DFT results

Calculations on substitutional Er in diamond (carbon) (1×10²⁰ cm⁻³ of defects in the -1 charge state, neglecting phonon-carrier scattering) with PBEsol (partly with r²SCAN force constants) + T-matrix and Boltzmann transport (remark: the same calculation in r2SCAN missed its lab check on dopants that give free carriers; from a small supercell, whose images affect the defect strongly) yield a κ$_L$ at 200 K of 354 W/m·K, a κ$_L$ at 400 K of 372 W/m·K and a κ$_L$ at 600 K of 349 W/m·K.
With r²SCAN, we obtain for an O atom (bonded to 2 Ga and 1 Zn; 2.64 Å from the defect) at an O vacancy holding two H (charge 0; as two H on metals; the missing O was bonded to 3 Ga; nearest metals Ga at 1.9 Å, Ga at 2.0 Å, Ga at 2.4 Å, Ga at 3.3 Å and Ga at 3.4 Å) in amorphous Ga-Zn-O with Ga:Zn = 2:1 (remark: not checked against measurements; a learned potential made the glass; with the core hole its sign may differ) an initial-state contribution to the O 1s binding energy shift from the average over O atoms in the defect-free film of 0.01 eV and an initial-state chemical shift of the O 1s XPS binding energy from the same atom's defect-free value of -0.36 eV.
Calculations on an In atom (bonded to 5 O; 3.74 Å from the defect) at an O vacancy holding one H (charge -1; as H on metal; the missing O was bonded to 2 In and 1 Zn; nearest metals In at 1.8 Å, In at 1.8 Å, Zn at 2.0 Å, Ga at 3.0 Å and Ga at 3.4 Å) in a-InGaZnO$_4$ (cooling rate 3 K/ps) with HSE06 on r²SCAN geometries (remark: such values missed their lab check, which had only other elements; a learned potential made the glass; metals trap two of the electrons, and in HSE06 such forms are almost never as stable as charge +1) yield a quadrupole coupling constant C_Q of ¹¹⁵In of -80 MHz.
With ωB97M-V//ωB97X-D3(BJ), we obtain for the gas-phase ion-pair formation e⁻ + IrCp(CO)(CNMe) → Ir(CO)(CNMe)⁺ + Cp⁻ + e⁻ (CNMe: methyl isocyanide) (remark: not checked against measurements; a ground state's spin is unsure) a 0 K thermochemical threshold energy of 9.48 eV.
Calculations on an O atom (bonded to 2 In, 1 Ga and 1 Zn at 1.87 to 2.33 Å) in amorphous InGaZnO_x (In/Ga/Zn molar ratio 3/1/1) (pristine structure from quench run 1) with LAK on r²SCAN geometries (remark: such values missed their lab check; a learned potential made the glass) yield a ¹⁷O NMR quadrupolar coupling parameter C_Q of 3.73 MHz.
With r²SCAN-D4//ωB97X-D3(BJ), we obtain for the gas-phase dissociative ionization e⁻ + SiMe2Br2 → SiMeBr2⁺ + CH3 + 2 e⁻ (remark: not checked against measurements) a 0 K thermochemical threshold energy of 10.80 eV.
Calculations on the reaction AlH(acac)* → Al(acac)* + H* on Cu(111) (acac: acetylacetonate) with RPBE//rev-vdW-DF2 yield a forward barrier E$_a$,fwd, referenced to the adsorbed reactant of 0.00 eV.
With ωB97M-V/SMD//B3LYP-D4, we obtain for the first intermediate in the aqueous cleavage of the Si-Si bond of Si(SiH3)2(OH)-SiH3 (a cluster model of silicon) by water (helped by NH3) (3 further explicit waters, etchant at 1 mol/L, associative path; at this point: adduct) a WBI(Si–Si_leaving) of 0.91, a central Si atomic charge (IAO) of 0.80 e and a charge of the departing Si atom in the intrinsic atomic orbital basis of 0.28 e.